When GeIrLu (No. 62) (r2SCAN-relaxed structure, b < a < c) is calculated with r2SCAN + Boltzmann transport with a constant mean free path (remark: not checked against measurements), the three-axis-averaged transverse orbital Δρ/ρ(0) at Bℓ = 100 T nm (ℓ the mean free path) is 0.80 %, the three-axis-averaged transverse orbital Δρ/ρ(0) at Bℓ = 1000 T nm (ℓ the mean free path) is 30 %, the longitudinal orbital magnetoresistance Δρ/ρ at Bℓ = 100 T nm, averaged over three axes is 0.45 % and the longitudinal orbital magnetoresistance Δρ/ρ at Bℓ = 1000 T nm, averaged over three axes is 12 %.

We ran LC-ωPBE-D3(BJ)/SMD//B3LYP-D4 on zinc–oxygen bond breaking in Zn(OH)(H₂O)₂–OIn(OH)₂(H₂O) on reaction with H₃PO₄ in water (cluster model of an oxide of indium, gallium, zinc or tin, for example IGZO or ITO) (microsolvated by 3 extra waters, 1 mol/L etchant, metal binds the entering ligand first) (remark: this method missed its lab check; the change with temperature is unreliable; the metal has fewer neighbors than in many solids, so may react far more easily than its film; the metal may hold too few waters; ωB97M-V's barriers on metals are below measured ones; forms with a further bridge, which can be much lower, were left out) and found that its per-bond log10 TST rate (rate in s⁻¹) for 1 M etchant at T = 80 °C is 8.7 and its per-bond log10 TST rate (rate in s⁻¹) for 1 M etchant at T = 160 °C is 9.4.

We ran harmonic transition-state theory on RPBE//rev-vdW-DF2 on the elementary step Zn(C₂H₅)F* + * → ZnF* + C₂H₅* on Mo(110) and found that its log10 of the forward rate constant in s⁻¹ at 200 °C is 12.1, its log10 of the forward rate constant in s⁻¹ at 300 °C is 12.2, its log10 of the forward rate constant in s⁻¹ at 400 °C is 12.2, its 300 °C reverse rate constant per site at unit coverages, log10(k/s⁻¹) is 4.5 and its reactive sticking coefficient at 300 °C (log10) is -0.6.

When the gas-phase ligand exchange Si(OCH3)4 + BH3 → SiH(OCH3)3 + BH2OCH3 is calculated with PBE0-D3(BJ)//ωB97X-D3(BJ) (remark: not checked against measurements), the ΔH‡(298 K) relative to separated reactants on the singlet surface is -6.5 kJ/mol.

When Ru on Ga's site in wurtzite GaN (P63mc) is calculated with DD-RSH-CAM (remark: a charge may not be stable; a lower state may be missing; a further charge may be stable), the maximum stable charge state is 3 e.

We ran CCSD(T)//ωB97X-D3(BJ) on the gas-phase abstraction SiH2Cl2 + NH2 → SiHCl2 + NH3 and found that its ΔH_rxn at 298 K is -60.3 kJ/mol.

When a Cu_Al center in zinc-blende AlP (No. 216) (defect charge -2, concentration 1e20 cm⁻³, carrier-phonon scattering not included) is calculated with r2SCAN + T-matrix and Boltzmann transport (remark: this method missed its lab check on dopants that give free carriers), the average phonon-defect scattering rate at 1 THz due to the mass difference only is 0.067 ns⁻¹, the average phonon-defect scattering rate at 1.5 THz due to the mass difference only is 0.42 ns⁻¹, the average phonon-defect scattering rate at 2 THz due to the mass difference only is 1.9 ns⁻¹, the average phonon-defect scattering rate at 3 THz due to the mass difference only is 34 ns⁻¹, the average phonon-defect scattering rate at 4 THz due to the mass difference only is 61 ns⁻¹ and the average phonon-defect scattering rate at 6 THz due to the mass difference only is 32 ns⁻¹.

We ran HSE06-D3(BJ)//r2SCAN+rVV10 on the reaction Hf(OCH3)3* + F* → Hf vacancy + HfF(OCH3)3(g) at a top Hf atom (originally bonded to 5 F and 1 O) on amorphous HfO₂ with 6.7×10¹⁴ F atoms/cm² (surface area of 1.19 nm² per cell) (remark: not checked against measurements; one patch of a glass that a learned potential made; the surface is metastable, as it has a lower form) and found that its desorption energy (E_des) of the etch product is 4.93 eV.

We ran HSE06 on the (Oᵢ + Hᵢ) complex in beta-N₄Si₃ (charge 0, spin 1/2, about C1 symmetry, nucleus: Si with 4 N at 1.72 to 1.76 Å, 2.82 Å from the atom with the most spin) (remark: this charge is never the stable one; the isotropic part lacks core polarization) and found that its isotropic hyperfine interaction with the ²⁹Si nucleus is 7.75 MHz and its anisotropic part b of the silicon-29 hyperfine interaction (where A∥ = a + 2b) is -0.85 MHz.

When bis(cyclopentadienyl)cobalt adsorbed on amorphous Al2O3 with 7.2 OH per nm² (1.11 nm² cell, gas at 10 Pa) is calculated with transition-state theory on r2SCAN+rVV10 (remark: not checked against measurements; one patch of a glass that a learned potential made; the slab has a lower form), the log10 of the equilibrium fractional coverage by the intact molecule at 250 °C, ignoring reactions is -5.4.

When the gas-phase dissociative ionization e⁻ + BuPO3H2 → CH3CH2CH2CH2PO2OH + H⁺ + 2 e⁻ (parent molecule: butylphosphonic acid) is calculated with ωB97M-V//ωB97X-D3(BJ) (remark: not checked against measurements), the thermochemical threshold Eth(0 K) is 18.30 eV.

We ran HSE06 on r2SCAN+rVV10 geometries on monoclinic (P21/c) HfO2 with Ba on 3.12% of the cation sites and compensating vacancies on 1.56% of the O sites (clamped to the polar phase's (111) plane at -2% biaxial strain, in its own lowest orientation, one quasi-random Hf31BaO63 cell) (remark: not checked against measurements; the monoclinic phase is strongly distorted) and found that its energy relative to the polar o-phase (Pca2_1) film is -14.0 meV per formula unit.

We ran transition-state theory on HSE06-D3(BJ)//r2SCAN+rVV10 on the reaction MoO2(acac)2 → MoO2(acac)* + acac* (MoO2(acac)2 = bis(acetylacetonato)dioxomolybdenum) on amorphous TiO₂ with 4.1 OH/nm² (in-plane cell area 1.46 nm², pressure of the gas 10 Pa) (remark: r2SCAN+rVV10 missed its lab check on sticking probabilities; a higher saddle may lie on the way; a lower, reacted state exists; an unconfirmed saddle; an upper limit; one patch of a glass that a learned potential made) and found that its activation energy for reaction out of the adsorbed state from the Arrhenius equation at 250 °C is 0.69 eV, its log10 of the rate constant from the adsorbed state in s⁻¹ at 250 °C is 5.4, its log10(k_−1/s⁻¹) for the reverse step at 250 °C is 3.8 and its log10(r_fwd / s⁻¹) per site at 250 °C, reverse reaction neglected is 4.1.

We ran LAK on r2SCAN geometries on an O atom (bonded to 3 In and 1 Ga; 3.53 Å from the defect) at an O vacancy holding one H (charge +1; as H on metal; the missing O was bonded to 1 In and 2 Ga; nearest metals Ga at 1.7 Å, In at 2.2 Å, Ga at 2.8 Å, In at 3.4 Å and Ga at 3.6 Å) in amorphous In-Ga oxide (In:Ga = 1:1) (remark: such values missed their lab check; a learned potential made the glass; includes a lasting rearrangement of the glass) and found that its ¹⁷O quadrupole coupling constant (C_Q) is -2.13 MHz.

We ran HSE06 (relaxed in HSE06) on the O-site Cl dopant in amorphous InGaZnO (In/Ga/Zn = 1/2/1) (O site originally coordinated by Zn (1.99 Å), two In (2.16 and 2.23 Å) and Ga (2.18 Å)) (remark: a learned potential made the glass; not checked against measurements; one site in one model; includes a lasting rearrangement of the glass) and found that its transition level ε(+/-) measured down from the CBM is -0.02 eV.

When the surface reaction CH₃C(C)C(CH)(CH₃)O* + O* ⟶ CH₃C(C)C(C)(CH₃)O* + OH* on the Ru(0001) slab is calculated with optB88-vdW//rev-vdW-DF2 (remark: not checked against measurements), the ΔEr (each adsorbed species calculated separately) is 0.36 eV.